Computed values

ZnInGaO4 [R3m], Au on In's site, ordered model, neutral, 1e20 defects/cm³ by r2SCAN + T-matrix and Boltzmann transport (remark: this method missed its lab check; the real, disordered material conducts heat much less well) -> average inverse relaxation time for phonon-defect scattering at 0.5 THz 0.028 ns⁻¹, average inverse relaxation time for phonon-defect scattering at 1 THz 0.43 ns⁻¹, average inverse relaxation time for phonon-defect scattering at 1.5 THz 2.6 ns⁻¹, average inverse relaxation time for phonon-defect scattering at 2 THz 5.5 ns⁻¹, average inverse relaxation time for phonon-defect scattering at 3 THz 44 ns⁻¹, average inverse relaxation time for phonon-defect scattering at 4 THz 59 ns⁻¹